Q: What does PBEsol give for Cd substituting for Li (Cd_Li) in LiSr3TaO6 (space group R-3c) (substitution level 1/4)?
A: The calculated width of the largest electronic gap close to E_F is 2.971 eV and the calculated HOMO-LUMO gap is 0.039 eV.

Task: estimate the r2SCAN+D3(BJ)-ATM result for the CdSnAsSb(010) surface (space group Cc) (17.9 Å thick).
Answer: IP 4.9 eV